1. Ni₃In (P6₃/mmc): PBEsol+DMFT highest long-lived on-site d-electron moment in the paramagnetic (PM) phase 0.178 μB, largest equal-time local magnetic moment of any d shell 1.003 μB
2. Sr₃Ta₂TiO₉ (P3̄m1): PBEsol+DMFT highest long-lived on-site d-electron moment in the paramagnetic (PM) phase 0.257 μB, largest equal-time local magnetic moment of any d shell 1.343 μB